1. In5As2Sb3 [R3m], +1.5% biaxial strain in the (11-20) plane: DFT (PBEsol) volume 32.6 Å3/atom
2. TiPtSSe₃ [#6], (100) plane strained biaxially by +1.5%: r²SCAN+D3(BJ) strain-induced change in total energy 4.469 meV/atom, average of the two in-plane principal stresses (tension taken as positive) 2.230 GPa
3. MoPt [#123]: r²SCAN+SOC DOS near E_F (about ±0.2 eV) 0.783 states/eV per atom
4. MgNi₂Al [#123], +1.5% [110] uniaxial strain: DFT (LDA) DOS near E_F (about ±0.2 eV) 0.525 states/eV per atom, mean magnitude of the group velocity on the Fermi surface 5.026 10⁵ m/s, strain-induced change in total energy 0.725 meV/atom, axial stress under uniaxial loading (tensile positive) 1.881 GPa
5. Sc3MoRu2 [P4/mmm]: hybrid DFT (HSE06) volume 17.1 Å3/atom
6. Cu₂NiIn [#123]: MACE-MPA-0 (machine-learned potential) C44 68.19 GPa, VRH Poisson's ratio 0.327, polycrystalline longitudinal sound velocity 4.478 km/s, polycrystalline transverse sound velocity 2.272 km/s, Debye temperature (elastic) 315.2 K
7. Al2STe2 [Imm2]: PET-OMAD-S (machine-learned potential) arithmetic mean of the Voigt and Reuss shear moduli 17.79 GPa, Young's modulus E in the Hill approximation 43.09 GPa, VRH Poisson's ratio 0.211, polycrystalline longitudinal sound velocity 3.474 km/s, polycrystalline transverse sound velocity 2.103 km/s, Debye temperature (elastic) 227.4 K
8. ordered In₀.₆Al₀.₄Sb [#160]: mTASK theoretical band gap 1.04 eV